First-principles data

Compound	Case	Method	Remark	Defect level (+3/+2) above E_V of a-InGaZn4O7 [eV]	Defect level (+3/+1) above E_V of a-InGaZn4O7 [eV]
defect complex of C_O and H near the interface of amorphous Al2O3 on amorphous InGaZn4O7	z = 0.3 Å into amorphous Al2O3, with z = 0 at interface 1	r²SCAN	one site in one model; one charge is only metastable; includes a wider rearrangement of the stack; the same calculation in HSE06 missed its lab check	2.21	1.36